Computed values

r2SCAN predicts that Sc6Co5Al7 (space group P63/mcm) has a shortest Co–Al distance of 2.51 Å and a shortest Sc–Co distance of 2.89 Å.

r2SCAN gives Ag3 F12 Li4 Sr1 (space group Im3̄) a calculated Eg (direct) of 1.93 eV.